Calculated properties

LiBrF₆ (R3̄, rhombohedral) was studied in TPSS (remark: doubtful), where its average electron effective mass equals 7.03 m0. Within PBE+D4, LiHgB₂C₂ (P3̄m1, trigonal) (at p = 2 GPa) is found to have a N(E) within ~0.2 eV of E_F of 0.236 states/eV per atom.